DFT results

compound & space group & method & result & experimental value \\
\hline
orthorhombic IrAuF₇ & Imma & DFT-PBE & ρ 4.67 g/cm^3; signed distance to the hull of all other phases (positive above) 37 meV per atom; cohesive energy Ec 3.34 eV atom⁻¹; density of states at the Fermi level 0.22 per eV per atom & - \\
Mg3Ir & P63/mmc & DFT-r2SCAN & ρ 5.98 g/cm^3; signed distance to the hull of all other phases (positive above) 16 meV per atom; cohesive energy Ec 3.40 eV atom⁻¹; density of states at the Fermi level 0.35 per eV per atom & - \\
orthorhombic CdPb₂Cl₆ & Pmc2₁ & r2SCAN+rVV10 & ρ 5.81 g/cm^3; signed distance to the hull of all other phases (positive above) 68 meV per atom; cohesive energy Ec 3.10 eV atom⁻¹ & - \\
CsCl-type TlI & - & DFT-PBE & ρ 6.99 g/cm^3; cohesive energy Ec 2.29 eV atom⁻¹ & density 7.45 g/cm³ (red cubic), cohesive energy 98.9 kcal/mol (CsCl type) \\
trigonal ThLiON & P3m1 & DFT-r2SCAN & ρ 7.12 g/cm^3; cohesive energy Ec 6.01 eV atom⁻¹ & - \\
RbScInSe3 & C2/m & r2SCAN+rVV10 & ρ 4.40 g/cm^3; cohesive energy Ec 4.08 eV atom⁻¹ & - \\
lanarkite-type MoPb₂O₅ & - & r2SCAN+rVV10 & ρ 7.27 g/cm^3; signed distance to the hull of all other phases (positive above) 5 meV per atom; cohesive energy Ec 5.12 eV atom⁻¹ & density 7.1 g/cm³ (single crystal) \\
LuScCuGa & P4/nmm & DFT-PBEsol & ρ 7.94 g/cm^3; density of states at the Fermi level 0.64 per eV per atom & - \\
CsRb3S2 & P21/m & r2SCAN+rVV10 & ρ 3.56 g/cm^3; signed distance to the hull of all other phases (positive above) 1 meV per atom; cohesive energy Ec 2.82 eV atom⁻¹ & - \\
half-Heusler NiTiSi & - & DFT-r2SCAN & ρ 5.26 g/cm^3; signed distance to the hull of all other phases (positive above) 47 meV per atom; cohesive energy Ec 5.49 eV atom⁻¹ & - \\
MnFeCoSi & P42/mmc & DFT-r2SCAN & ρ 7.62 g/cm^3; signed distance to the hull of all other phases (positive above) 74 meV per atom; cohesive energy Ec 4.63 eV atom⁻¹; density of states at the Fermi level 0.33 per eV per atom & - \\
anti-PbO-type CoSe & - & DFT-r2SCAN & ρ 5.74 g/cm^3; signed distance to the hull of all other phases (positive above) 86 meV per atom; cohesive energy Ec 3.84 eV atom⁻¹; density of states at the Fermi level 0.46 per eV per atom & CoSe (B8, P63/mmc): density 7.647 g/cm³; CoSe (P63/mmc): cohesive energy 721 kJ/mol (heats of formation) \\